{"formula": "ordered Cd₀.₂₅Zn₀.₇₅S", "sg": "Cm", "case": "point defect V_S⁰ (site 1 of 4), supercell size: 32 atoms, reference: pure elements", "xc": "MACE-MPA-0+D3(BJ) (machine-learned potential)", "energy of formation [eV]": 3.5}
{"formula": "As₆Mg₄Rh₇", "sg": "Im-3m", "case": "point defect V_As⁰, supercell size: 34 atoms, reference: pure elements", "xc": "DFT-HSE06", "remark": "doubtful: it includes the strain energy of another functional's geometry", "energy of formation [eV]": 2.3}
{"formula": "RbCaCl3", "sg": "R3c", "case": "neutral Rb vacancy, 30-atom cell, from the pure elements", "xc": "DFT-HSE06", "remark": "doubtful: it includes the strain energy of another functional's geometry", "energy of formation [eV]": 6.2}
{"formula": "HfIrRhSn", "sg": "I-4m2", "case": "point defect V_Ir⁰, supercell size: 32 atoms, reference: pure elements", "xc": "DFT-r2SCAN", "energy of formation [eV]": 1.5}